GGA-PBEsol predicts that Mo3MnRu2 [P4/mmm] has a magnetic moment per atom of 0.1 Bohr magnetons per atom.
HSE06 gives a tantalum-for-zirconium substitution (site 1 of 2) in S8SnZr4 [R-3m] (1 in 8) a substitution energy of 2.4 eV.
HSE06 gives a (100)-oriented AuMgZn2 surface [I-4m2] (12.2 Å film) a density of electronic states g(E) within roughly 0.2 eV on either side of the Fermi level of 0.230 states/eV per atom.
GGA-PBEsol gives S3SeSnV [Ima2] a mean atomic volume of 22 Å3/atom.
GGA-PBEsol gives an arsenic-for-titanium substitution in AlB2-type B2Ti [P6/mmm] (1 in 8) a density of electronic states g(E) within roughly 0.4 eV on either side of the Fermi level of 0.160 states/eV per atom.
MACE-MPA-0 (machine-learned potential) gives La4NP2Sb [Cmcm] a mean atomic volume of 28 Å3/atom.
r²SCAN gives a (001)-oriented Al2AuCu3 surface [I4_1/amd] (17.2 Å film) a density of electronic states g(E) within roughly 0.2 eV on either side of the Fermi level of 0.280 states/eV per atom.
optPBE-vdW predicts that a zirconium-for-scandium substitution in Cu2Ga2ScY [P-3m1] (1 in 6) (remark: doubtful: it includes the strain energy of another functional's geometry) has a substitution energy of 0.3 eV.
LDA gives Al3Co4Fe [P4/mmm] a density of electronic states g(E) within roughly 0.4 eV on either side of the Fermi level of 0.583 states/eV per atom, a spin polarization near the Fermi level of -16.75 % and a highest spin moment of any atom of 2.696 μ_B.
r²SCAN+D3(BJ) predicts that MoS3SeW [Cm] has an a-axis length of 12.69 Å, a cell length b of 3.202 Å and a cell length c of 5.545 Å.
HSE06 predicts that Hf8Sn [I4/mmm] has a density of electronic states g(E) within roughly 0.2 eV on either side of the Fermi level of 0.661 states/eV per atom.
HSE06 gives the (100) surface of BaSrGe3 [Cmcm] (9.7 Å film) a density of electronic states g(E) within roughly 0.2 eV on either side of the Fermi level of 0.386 states/eV per atom.
GGA-PBEsol predicts that the (001) surface of CsBH4 [F-43m] (14.4 Å film) has a surface energy per unit area of 0.1 J m-2.
r²SCAN+rVV10 gives the neutral tungsten vacancy (site 3 of 4) in N3TaW2 [P3m1] (48-atom cell) a density of electronic states g(E) within roughly 0.4 eV on either side of the Fermi level of 0.470 states/eV per atom.
Stillinger-Weber (force field) predicts that Cd3HgS4 [Amm2] has a K0 of 63 GPa.
r²SCAN+D4+SOC predicts that a neutral Ag vacancy in Ag2Cu7 [P-31m] (27-atom cell, Ag-rich) (remark: doubtful: it includes the strain energy of another functional's geometry) has an E_form of 0.6 eV.
AM05 gives Hg substituting for Cu in BaCu2O2 [I41/amd] (1 in 12) (remark: doubtful) a calculated maximum bandgap in the neighbourhood of the Fermi energy of 0.556 eV.
EV93 predicts that a (110)-cut slab of Pt4Ta3 (about 7 Å thick, with Mo for the outermost Ta) (remark: doubtful) has a workfunction of 4.2 eV.
r²SCAN+rVV10 gives a (110)-oriented Cl6Cs2FeNa double perovskite surface (14.5 Å film) a highest spin moment of any atom of 4.067 μ_B.
SevenNet-0 (machine-learned potential) gives Co substituting for Pd in VPd3 [Pm-3m] (1 in 24) a substitution energy of 0.4 eV.
GGA-PBEsol gives Co4Pd3Ni3 [P3m1] an a-axis length of 2.581 Å and a cell length c of 20.57 Å.
HSE06 gives a (001)-oriented C4Nb2Ti3 surface [C2/m] (13.1 Å film) a workfunction of 3.4 eV.
HSE06 predicts that the neutral aluminum vacancy (site 1 of 3) in Al3As4In3N2 [P3m1] (36-atom cell) has a density of electronic states g(E) within roughly 0.4 eV on either side of the Fermi level of 0.207 states/eV per atom.
HSE06 predicts that Cd3Ga2N2O4Zn [P1] has a formation energy of -1.0 eV/atom.
r²SCAN predicts that a neutral Hf vacancy (site 2 of 2) in CaHf4S8 [R-3m] (26-atom cell) has an average outward displacement of the defect's nearest neighbors of 0.040 Å and a maximum atomic displacement in the host lattice of 0.270 Å.
HSE12 gives a (110)-oriented Al3Ni4Zn surface [P4/mmm] (8.1 Å film) (remark: doubtful: it includes the strain energy of another functional's geometry) a surface energy per unit area of 1.7 J m-2.
GGA-PBEsol gives a (010)-oriented AlNbO7Sc2 surface [Cm] (13.3 Å film) a surface energy per unit area of 1.2 J m-2.
LDA gives an arsenic-for-titanium substitution in cubic Laves phase Co2Ti (1 in 8) (remark: doubtful) a substitution energy of 1.2 eV.
v2-sregTM gives CTeY3 [Cmcm] a density of electronic states g(E) within roughly 0.4 eV on either side of the Fermi level of 0.751 states/eV per atom.
SevenNet-0 (machine-learned potential) gives neutral calcium on the lanthanum site in CaLaO6Ti2 [R32] (40-atom cell, from the pure elements) an E_form of 0.5 eV.
HSE06 gives MgZn3SSe3 [Cm] a mean atomic volume of 23 Å3/atom.
r²SCAN+rVV10 gives a (100)-oriented Al6Co2Ni3Pt surface [P2/m] (12.2 Å film) a workfunction of 4.8 eV.